DFT results

## clean (001)-oriented C54 TiSi2 surface, surface Ti atom (bonded to H and 8 Si; level with the adsorbate-free surface's top heavy atom) beside intact adsorbed AlEt3, 0.64 nm⁻² coverage
r²SCAN ΔSCF on r²SCAN+rVV10 geometries results
remark: its lab check passed, but had no case like this; the thin slab distorts; the surface is metastable, as it has a lower form; its calibration, in a metal, may not carry over
E_B(Ti 2p3/2) (E_F = 0, calibrated to one experimental line): 453.84 eV

## clean (100)-oriented TiN surface, surface Ti atom (bonded to 5 N, and to Ru of the adsorbate; 0.1 Å above the adsorbate-free surface's top heavy atom) beside the adsorbed product of the step Ru(dmbd)(CO)3 → Ru(dmbd)(CO)2* + CO* (dmbd = 2,3-dimethylbutadiene), 0.86 nm⁻² coverage
r²SCAN ΔSCF on r²SCAN+rVV10 geometries results
remark: its lab check passed, but had no case like this; its calibration, in a metal, may not carry over; the product may have lower forms
E_B(Ti 2p3/2) (E_F = 0, calibrated to one experimental line): 455.15 eV

## metal-insulator-metal stack (amorphous ZrO2, TiN(001) electrodes, O excess of 5.2 atoms/nm²), Ti atom (bonded to 2 O at 1.88 to 1.90 Å and 5 N at 2.17 to 2.58 Å; 0.4 Å outside the electrode's outer plane) in a stack
PBEsol ΔSCF on r²SCAN geometries results
remark: atoms' shifts narrowly missed their lab check; one small model of the interface
E_B(Ti 2p3/2) relative to E_F, calibrated to one measured peak: 456.59 eV
Ti 2p chemical shift from the mean binding energy in the electrode interior: 1.06 eV
initial-state contribution to the Ti 2p core-level shift relative to the mean line inside the electrode: 0.85 eV
Ti 2p ΔBE (screening contribution, vs. electrode-interior average): 0.21 eV

## bare anatase TiO2(101), surface Ti atom (bonded to 5 O, and to N of the adsorbate; 0.5 Å below the adsorbate-free surface's top heavy atom) beside the adsorbed product of the step Hf(NMe2)4 → Hf(NMe2)3* + NMe2*, coverage 0.86 per nm²
PBEsol ΔSCF on r²SCAN+rVV10 geometries results
remark: its lab check passed, but had no case like this; its calibration, in a metal, may not carry over; the product may have lower forms; less sure, as electrons probably drifted into a level that the hole pulls down; less sure for a transition metal in a compound
Ti 2p3/2 XPS peak position on a binding-energy scale zeroed at the adsorbate-free surface's vacuum level and calibrated with one measured line: 462.39 eV

## monoclinic HfO2(010) between TiN(001) electrodes, Ti atom (bonded to 5 N at 1.97 to 2.15 Å; in the electrode's outer plane) in a stack
LAK ΔSCF on r²SCAN geometries results
remark: atoms' shifts narrowly missed their lab check; one small model of the interface; the stack has a lower, rebuilt form
E_B(Ti 2p3/2) relative to E_F, calibrated to one measured peak: 454.96 eV
Ti 2p chemical shift from the mean binding energy in the electrode interior: -0.01 eV

## clean (0001)-oriented α-Al2O3 surface, Ti atom (bonded to 4 O, and to 3 O of the surface) of intact adsorbed Ti(OiPr)4, 0.73 nm⁻² coverage
HSE06 ΔSCF on r²SCAN+rVV10 geometries results
remark: its lab check passed, but had no case like this; its calibration, in a metal, may not carry over; less sure, as electrons probably drifted into a level that the hole pulls down; less sure for a transition metal in a compound
Ti 2p3/2 XPS peak position on a binding-energy scale zeroed at the adsorbate-free surface's vacuum level and calibrated with one measured line: 463.79 eV